With r²SCAN, we obtain for Ni6CuAgIn4 in I4/mmm a bulk modulus of 145 GPa.

With rMS-RPBEl, we obtain for Bi2SO5 in P1, No. 1 (remark: doubtful: it includes the strain energy of another functional's geometry) a formation energy of -1.01 eV/atom.